Crystal	Space group	Case	Theory	Result
NiNb2O6	P42/mnm	-	spin-polarised G₀W₀@r2SCAN (with r2SCAN+U's spin-orbit coupling added)	energy separation between spin-up and spin-down conduction band minima from single-shot GW on r2SCAN with SOC 0.00 eV; r2SCAN+G0W0 band gap with SOC 2.90 eV; E(lowest empty d) − E<sub>CBM</sub> (G₀W₀/r²SCAN + SOC) 0.00 eV
double perovskite Ca<sub>2</sub>FeSbO<sub>6</sub>	-	-	spin-polarised G₀W₀@r2SCAN (with PBEsol+U's spin-orbit coupling added)	energy separation between spin-up and spin-down conduction band minima from single-shot GW on r2SCAN with SOC 0.00 eV; r2SCAN+G0W0 band gap with SOC 3.47 eV; E(lowest empty d) − E<sub>CBM</sub> (G₀W₀/r²SCAN + SOC) 0.00 eV
trirutile-type nickel(II) antimonate	-	start: r²SCAN	spin-polarised G₀W₀@r2SCAN (with r2SCAN+U's spin-orbit coupling added)	energy separation between spin-up and spin-down conduction band minima from single-shot GW on r2SCAN with SOC 0.00 eV